First-principles data

K2Mg2AsP (space group P4mm), 1 + 1 superlattice / PET-OMAD-S (machine-learned potential) / mean lattice thermal conductivity at 300 K 2.778 W/(m K) / lattice thermal conductivity across the c axis at 300 K 3.534 W/(m K) / lattice thermal conductivity along the c axis at 300 K 1.264 W/(m K) / mean lattice thermal conductivity at 300 K with a single isotope of each element 2.812 W/(m K)